Within GGA-PBEsol, Pt2SeSO8 (Amm2) is found to have a PtSeO4–PtSO4 mixing energy (Cmcm endmembers as reference) of 4.595 meV atom⁻¹.